- bare m-ZrO2(-111) surface, surface Zr atom (bonded to 6 O, and to N of the adsorbate; 0.9 Å below the adsorbate-free surface's top heavy atom; one of 2 alike) beside intact adsorbed SiH(NMe2)3, coverage 0.75 × 10¹⁴ cm⁻²: PBEsol ΔSCF on r²SCAN+rVV10 geometries (remark: its lab check passed, but had no case like this; less sure, as electrons probably drifted into a level that the hole pulls down; less sure for a transition metal in a compound) zirconium 3d5/2 core-electron binding energy shift (ΔCEBE) from the same level in the substrate -0.27 eV
- MoP (P-6m2), Mg migration by the vacancy mechanism, on Mo's site, paired with a vacancy of Mo: PBEsol on r²SCAN geometries (remark: not checked against measurements; a structure wasn't relaxed in its final electronic state) binding energy of the solute–vacancy pair (positive values mean binding) 0.18 eV
- α-cristobalite SiO2(101) slab bearing 4.9 single silanols (≡Si-OH) per square nanometer of surface, band of the antisymmetric deformation of CH3 bonded to C (mixed with the scissor of CH2 bonded to C and N; 4 modes per cell) at the reacting site after the step O-H* + SiMe3(NEt2) → O-SiMe2(NEt2)* + CH4, supercell cross-section 1.6 nm²: DFT-PBEsol (remark: not checked against measurements; the product may have lower forms; rough, from few k-points) IR intensity per cell summed over both in-plane directions 21 km/mol
- fcc Cu Σ5(310)[001] symmetric tilt grain boundary with substitutional Zn, zinc at an areal density of one atom per 0.20 nm² of interface, tensile loading normal to the interface at 0 K, transverse lattice held constant, 40-site bicrystal with a minimum width of 3.6 Å and interfaces 12 Å apart, strain based on the impurity-free bicrystal's length: DFT-r2SCAN distance between the Cu-Zn neighbours that the load stretches most (at the highest stress) 3.99 Å, radius of the biggest void at the stress peak, to the nearest nucleus 2.2 Å, maximum lateral displacement between neighbouring atoms at peak stress 0.2 Å
- Ga1 N1, Ru_i, charge +1, spin 1/2, about Cs symmetry, nucleus: Ga with 4 N at 1.84 to 2.14 Å and 1 Ru at 2.28 Å, 2.28 Å from the atom with the most spin, mean of 2 alike: DFT-HSE06 (remark: this charge is never the stable one; the isotropic part lacks core polarization) isotropic hf interaction constant a of ⁶⁹Ga -25.0 MHz, Ga-69 dipolar hyperfine constant A_dip (A∥ = A_iso + 2A_dip) 3.18 MHz
- octafluorocyclobutane adsorbed on bare Pd(111), undissociated, 0.95 molecules/nm²: vdW-DF2 (remark: the same calculation in r2SCAN+rVV10 missed its lab check) ΔE_ads (negative means binding) -0.34 eV
- NiCl2(10-14), ligand transfer Cl* + Zn(CH3)2 → CH3* + ZnCl(CH3), which hands CH3 to a top Ni atom (originally bonded to 5 Cl), 1.44 nm² cell: r²SCAN+rVV10 (remark: not checked against measurements; its electronic state is in doubt; the product has a lower form) overall reaction energy, separated reactants to separated products 1.26 eV
- the gas-phase ion-pair formation e⁻ + MnCp(OH) → MnCp⁺ + OH⁻ + e⁻: CCSD(T)//ωB97X-D3(BJ) (remark: not checked against measurements) E_th (thermochemical, 0 K) 9.24 eV